Simulation summary

Q: What does r2SCAN give for Na2Rb3CsP2 [P3m1, No. 156]?
A: The highest zone-centre vibration of the computed cell is 176.5 cm⁻¹ and the energy of mixing from Rb2NaP and Cs2NaP in the P63/mmc structure is 3.812 meV/atom.

Task: estimate the PBEsol result for wurtzite CdSe.
Answer: highest zone-centre vibration of the computed cell 183.9 cm⁻¹

Q: What does PET-OMAD-S (machine-learned potential) give for Al4AuAg3 [I4mm, No. 107]?
A: The highest zone-centre vibration of the computed cell is 319.7 cm⁻¹.

Task: estimate the EAM (force field) result for TaW4 [P-1].
Answer: highest zone-centre vibration of the computed cell 224.1 cm⁻¹

Task: estimate the r2SCAN result for Ga2In2As3P [R3m, No. 160].
Answer: highest zone-centre vibration of the computed cell 369.8 cm⁻¹ and energy of mixing from InGaP2 and InGaAs2 in the R-3m structure 1.064 meV/atom

Q: What does rVV10 give for Ge2PtSe3S3 [Cm, No. 8]?
A: The highest zone-centre vibration of the computed cell is 310.9 cm⁻¹ and the energy of mixing from Ge2PtS6 and Ge2PtSe6 in the C2/m structure is 17.59 meV/atom.

Task: estimate the PET-OMat-S (machine-learned potential) result for Rh5Fe [P2/m, No. 10].
Answer: highest zone-centre vibration of the computed cell 260.6 cm⁻¹

Task: estimate the PET-MAD-S 1.6 (machine-learned potential) result for ZnAu [Pmma, No. 51] (in the AuAg lattice).
Answer: highest zone-centre vibration of the computed cell 122.5 cm⁻¹